Crystal, Space group, Functional, Theoretical density [g/cm³], Signed distance to the hull of all other phases (positive above) [meV atom⁻¹], Cohesive energy per atom [eV/atom], Density of states at the Fermi level [per eV per atom]
YRh2, Fd-3m, r2SCAN, 9.28, -83, 5.77, 0.48